Calculated properties

Compound	System	Theory	Remark	Reverse activation barrier from the separately adsorbed products [eV]
surface step HCOOH* → HCO* + OH* on Rh (111) precovered by 1.9 (Cp) per nm²	supercell area of 1.57 nm²	rev-vdW-DF2	this method missed its lab check on clean surfaces' barriers	0.48
the reaction Ni(CH2CHCH)* → Ni* + CH2CHCH* on Ni-terminated δ-Ni2Si(100) (axes b < a < c) precovered with 8.6 SiCl per nm²	1.05 nm² cell	optB88-vdW//rev-vdW-DF2	the same calculation in rev-vdW-DF2 missed its lab check on clean surfaces' barriers; the layer rearranges into a lower form than its reference; the surface itself rearranges; the layer rearranges into a higher form than its reference, and a lower one may exist; the layer has a lower arrangement that the search missed; the barrier may be far too high, as the path may not begin at the reactant's lowest pose; the saddle has no imaginary mode on a rigid slab	0.70